Nb3SI3Br4 (P3m1) was studied in r2SCAN+rVV10, where its electron density of states mass equals 4.2 m_e, its effective density of conduction states at 300 K equals 2.2e+20 per cm³, its distance to the next conduction band equals 0.77 eV, its hole mass equals 7.1 m_e, its hole density of states mass equals 17 m_e and its effective density of valence states at 300 K equals 1.7e+21 per cm³.

C8H4Cu2IN5 (#15) was studied in r2SCAN+rVV10, where its electron density of states mass equals 9.4 m_e, its effective density of conduction states at 300 K equals 7.2e+20 per cm³, its distance to the next conduction band equals 0.00 eV, its hole mass equals 15 m_e, its hole density of states mass equals 11 m_e and its effective density of valence states at 300 K equals 9.3e+20 per cm³.

Within r2SCAN+rVV10, Na2SrPuSe4 (P2/m) is found to have an electron density of states mass of 3.7 m_e, an effective density of conduction states at 300 K of 1.8e+20 per cm³, a distance to the next conduction band of its spin of 0.05 eV, a hole mass of 2.4 m_e, a hole density of states mass of 5.0 m_e and an effective density of valence states at 300 K of 2.8e+20 per cm³.

rhombohedral aluminum carbide was studied in r2SCAN, where its electron density of states mass equals 0.99 m_e, its effective density of conduction states at 300 K equals 2.5e+19 per cm³, its distance to the next conduction band equals 1.10 eV, its hole mass equals 1.9 m_e, its hole density of states mass equals 4.0 m_e and its effective density of valence states at 300 K equals 2e+20 per cm³.

cubic vacancy-ordered double perovskite rubidium hexaiodotellurate was studied in r2SCAN+rVV10, where its electron density of states mass equals 0.67 m_e, its effective density of conduction states at 300 K equals 1.4e+19 per cm³, its distance to the next conduction band equals 1.36 eV, its hole mass equals 1.2 m_e, its hole density of states mass equals 6.7 m_e and its effective density of valence states at 300 K equals 4.3e+20 per cm³.

Within r2SCAN, GdLi4SbO6 (#5) is found to have an electron density of states mass of 0.33 m_e, an effective density of conduction states at 300 K of 4.7e+18 per cm³, a distance to the next conduction band of its spin of 2.71 eV, a distance to the conduction bottom of the other spin of 0.11 eV, a hole mass of 4.0 m_e and a hole density of states mass of 2.9 m_e.

PbTl2GeCl6 (#12) was studied in r2SCAN+rVV10, where its electron density of states mass equals 0.53 m_e, its effective density of conduction states at 300 K equals 9.6e+18 per cm³, its distance to the next conduction band equals 0.04 eV, its hole mass equals 0.28 m_e, its hole density of states mass equals 0.27 m_e and its effective density of valence states at 300 K equals 3.6e+18 per cm³.

Within r2SCAN, Cs2Al2O9As2 (#2) is found to have an electron density of states mass of 0.49 m_e, an effective density of conduction states at 300 K of 8.5e+18 per cm³, a distance to the next conduction band of 1.62 eV, a hole mass of 13 m_e, a hole density of states mass of 15 m_e and an effective density of valence states at 300 K of 1.4e+21 per cm³.

C16H12N2S2 (#11) was studied in r2SCAN+rVV10, where its electron density of states mass equals 5.2 m_e, its effective density of conduction states at 300 K equals 3e+20 per cm³, its distance to the next conduction band equals 0.00 eV, its hole mass equals 2.6 m_e, its hole density of states mass equals 2.8 m_e and its effective density of valence states at 300 K equals 1.2e+20 per cm³.

Within r2SCAN+U+rVV10, MnPb2CsCl8 (#2) is found to have an electron density of states mass of 11 m_e, an effective density of conduction states at 300 K of 9.1e+20 per cm³, a distance to the next conduction band of its spin of 2.40 eV, a hole mass of 23 m_e, a hole density of states mass of 10 m_e and an effective density of valence states at 300 K of 8.3e+20 per cm³.

PdAgSbSe3 (#19) was studied in r2SCAN+rVV10, where its electron density of states mass equals 0.74 m_e, its effective density of conduction states at 300 K equals 1.6e+19 per cm³, its distance to the next conduction band equals 0.37 eV, its hole mass equals 0.98 m_e, its hole density of states mass equals 2.4 m_e and its effective density of valence states at 300 K equals 9.6e+19 per cm³.

Within r2SCAN+rVV10, Bi2Te2Se (#11) is found to have an electron density of states mass of 1.0 m_e, an effective density of conduction states at 300 K of 2.7e+19 per cm³, a distance to the next conduction band of 0.00 eV, a hole mass of 0.69 m_e, a hole density of states mass of 2.3 m_e and an effective density of valence states at 300 K of 8.5e+19 per cm³.

Within r2SCAN, RbNa2NbO4 (I-42m) is found to have an electron density of states mass of 0.67 m_e, an effective density of conduction states at 300 K of 1.4e+19 per cm³, a distance to the next conduction band of 1.43 eV, a hole mass of 8.0 m_e, a hole density of states mass of 20 m_e and an effective density of valence states at 300 K of 2.2e+21 per cm³.

Pu2BaK2O7 (#139) was studied in r2SCAN, where its electron density of states mass equals 5.8 m_e, its effective density of conduction states at 300 K equals 3.5e+20 per cm³, its distance to the next conduction band of its spin equals 0.23 eV, its hole mass equals 3.4 m_e, its hole density of states mass equals 4.9 m_e and its effective density of valence states at 300 K equals 2.8e+20 per cm³.

Within r2SCAN+rVV10, HgCuRb2Cl6 (#139) is found to have an electron density of states mass of 3.3 m_e, an effective density of conduction states at 300 K of 1.5e+20 per cm³, a distance to the next conduction band of its spin of 1.62 eV, a hole mass of 1.4 m_e, a hole density of states mass of 2.1 m_e and an effective density of valence states at 300 K of 7.8e+19 per cm³.

Li3Cd2RuO6 (C2/m) was studied in r2SCAN, where its electron density of states mass equals 7.5 m_e, its effective density of conduction states at 300 K equals 5.2e+20 per cm³, its distance to the next conduction band of its spin equals 0.12 eV, its hole mass equals 4.3 m_e, its hole density of states mass equals 6.2 m_e and its effective density of valence states at 300 K equals 3.9e+20 per cm³.